Calculated properties

When the etch step *Si + *NH2 + HF(g) → *Si-F + NH3(g) (HF turning NH2 into NH3; once the site has reacted with 2 HF) on clean β-Si3N4(0001) surface (1.50 nm² surface cell) is calculated with RPBE//r2SCAN+rVV10 (remark: not checked against measurements; the surface is metastable, as it has a lower form), the pre-reaction adsorption energy (negative = favorable) is -0.32 eV.
When a 4-layer stack of WSe2 in AbA CaC AcA CbC stacking (sites lettered from the bottom, anions in capitals) is calculated with rev-vdW-DF2 with spin-orbit coupling (remark: not checked against measurements), the vacuum-aligned VBM at K (upper-side vacuum) is -5.085 eV, the layer-resolved VBM weight (layer 1, numbered bottom to top) is 49 %, the layer-resolved VBM weight (layer 2, numbered bottom to top) is 1 %, the layer-resolved VBM weight (layer 3, numbered bottom to top) is 1 %, the layer-resolved VBM weight (layer 4, numbered bottom to top) is 49 % and the CBM at 0.56 of Γ→K vs. vacuum (top surface) is -4.104 eV.
When a free-standing (-111) film of 6 cation layers cut from monoclinic (P21/c) ZrO2 (bare, doped with 2 La for Zr and 1 O vacancy per 44 Å² cell, dopants in the second cation layer) is calculated with r2SCAN+rVV10 (remark: not checked against measurements; the k-mesh can miss a band edge), the vacuum level on the side nearer the dopants minus the valence band edge energy is 6.12 eV, the ionisation potential of the surface furthest from the dopants is 6.85 eV, the depth of the conduction band minimum below the vacuum level of the face near the dopants is 2.63 eV, the EA (far face) is 3.36 eV and the theoretical VBM–CBM gap (counting any surface states) is 3.5 eV.
When the gas-phase reaction Mg(OiPr)2 → Mg(OiPr) + OiPr is calculated with CCSD(T)//PBE0-D3(BJ) (remark: not checked against measurements), the enthalpy of bond dissociation at 298 K is 407.6 kJ/mol.
When cyclo[CH2CH2CHCHCH] adsorbed on Ni/Si-terminated NiSi(010) (axes b < a < c) is calculated with RPBE//rev-vdW-DF2 (remark: the same calculation in rev-vdW-DF2 missed its lab check), the E_form using CH4 gas and H2 gas as references is 5.28 eV.
When a Ga atom (neighbours O at 1.88, 1.91 and 1.97 Å; nearest metal Ga at 2.81 Å; 1.73 Å from the defect) with the most spin in its sphere at an O vacancy (charge +1; the missing O was bonded to 3 Ga; nearest metals Ga at 1.7 Å, Ga at 2.3 Å, Ga at 3.1 Å, Ga at 3.3 Å and Ga at 3.6 Å) in amorphous Ga2O3 is calculated with LAK on r2SCAN geometries (remark: a learned potential made the glass; this form is never the stable one in HSE06), the spin-up minus spin-down s-electron count in the atomic PAW sphere is 0.213 electrons, the p component of the local spin magnetization in the PAW sphere is 0.139 electrons and the d contribution to the atomic spin moment inside the PAW sphere is -0.006 electrons.
When a surface Si atom (bonded to 2 Si and Ge; 0.9 Å below the surface's top heavy atom) of bare Si0.5Ge0.5(100), with buckled dimers (p(2×2)) is calculated with r2SCAN+rVV10 (remark: one random arrangement of the alloy), the minimum bond distance r_min(Si–Si) is 2.32 angstrom, the longest Si-Si bond distance is 2.33 angstrom and the bond distance R(Si–Ge) is 2.46 angstrom.
When the Tc + Hg system (two neutral atoms in free space) (lowest electronic state found, unrestricted calculation) is calculated with scalar-relativistic ωB97M-V (remark: unlike r2SCAN's), the 2M_S at R = 0.8 Å is 1, the 2M_S at R = 1.5 Å is 1 and the 2M_S at R = 2 Å is 3.